DFT results

According to r2SCAN+rVV10, Mo3Ta4 (P6/mmm) (on the lattice of Ta4Cr3) has a density of states within about 0.2 eV of the Fermi level of 0.865 states/eV per atom. At the optB88-vdW level, B2 AlPt (Pm-3m) shows a volume of 14.8 Å³ per atom.